Simulation summary

compound & symmetry & theory & worst-axis ρ$_{0λ}$ [×10⁻¹⁶ Ω m²] \\
\hline
LaY$_{3}$Ru & P$\bar{1}$ & r2SCAN meta-GGA & 51.5 \\